First-principles data

Compound  Space group  Theory  Magnetic moment [μB/atom]
Pt4AlTe4Br3  P-3m1, #164  r²SCAN+rVV10  0.0
RhGaAl  F-43m  r2SCAN  0.0